Calculated properties

- NiGeO₃ (space group C2/c), (11-1) surface plane: r2SCAN+U surface energy σ 1.25 J/m²
- WBi₂O₆ (space group Aea2): HSE06 calculated bandgap energy 3.55 eV
- Ti₂LuLaO₅S₂ (space group I4mm): r²SCAN mean atomic volume 15.3 Å³/atom
- Zn₃Au₂ (space group P-3m1): r2SCAN+rVV10 incompressibility 117 GPa